NiAuPb₄ (space group I422) | MACE-MPA-0 (machine-learned potential) | shear modulus (Hill average) 14.02 GPa | Young's modulus (Hill average) 38.96 GPa | elastic constant C11 79.60 GPa | elastic constant C12 50.80 GPa | elastic constant C13 47.77 GPa | elastic constant C33 79.15 GPa
C15 TiCo₂ (space group Fd-3m) | PBEsol | lowest optical phonon at the zone centre (negative if imaginary) -27.72 cm⁻¹
ScCu₂InO₄ (space group P-3m1), ε_[1-100] = +2%, uniaxial | GW (G0W0 from PBE) | computed smallest direct gap 1.951 eV
ordered Sc₀.₅In₀.₅N (space group Cm) | MACE-MPA-0 (machine-learned potential) (remark: without LO-TO splitting) | highest zone-center phonon frequency 547 cm-1
InGa₅P₅Sb (space group P3m1) | GFN1-xTB (tight binding) | elastic constant C44 26.03 GPa | Poisson's ratio (Hill average) 0.299 | Vickers hardness (empirical estimate) 4.842 GPa | longitudinal speed of sound in a polycrystal 5.090 km/s | transverse speed of sound in a polycrystal 2.728 km/s | elastic Debye temperature 315.5 K
ordered Cd₀.₈Hg₀.₂Te (space group Imm2) | LDA | hole mass (harmonic mean over directions) 0.086 m_e
BaCaTi₂O₆ (space group Cm) | PBE | computed smallest direct gap 2.641 eV
TiV (space group P-6m2) | rVV10 | computed band gap 0.0 eV
rock-salt InN (space group Fm-3m) | r²SCAN+SOC | bulk modulus 186 GPa; vs observed: bulk modulus = 170 GPa (rocksalt)
YSi₂TaO₈ (space group I-4m2), +1.5% [001]/[110] shear strain | SevenNet-0 (machine-learned potential) | energy relative to the unstrained cell 0.593 meV/atom | shear stress 1.125 GPa
NaCrSe₂ (space group R-3m), +3% (0001) biaxial strain, out-of-plane dimension fixed | LDA | largest spin moment on one atom 2.930 μB | energy relative to the unstrained cell 15.55 meV/atom | mean in-plane stress, positive in tension 4.100 GPa; vs observed: unstrained NaCrSe2 (R-3m): ordered moment = 2.3 μB (for Cr, neutron diffraction)
RbKCd₂F₆ (space group Fm-3m), using the RbKZn₂F₆ cell parameters | MS2 | computed smallest direct gap 3.398 eV
HfTi₃Si₂Ge₂ (space group Pm), -1.5% (001) biaxial strain | PET-OMAD-S (machine-learned potential) | volume 15 Å³/atom
YScGaN₃ (space group P3m1), +2% [11-20] uniaxial strain, lateral dimensions fixed | GLLB-SC | computed smallest direct gap 3.242 eV
WGe (space group P2₁3) | PBE | volume 16 Å³/atom
NbTe2, sheet | PBEsol | mean distance to the nearest neighbour 2.786 Å | height between the outermost atoms 3.689 Å | lattice constant a 3.617 Å | mean distance from the Te site to its 3 nearest neighbours 2.786 Å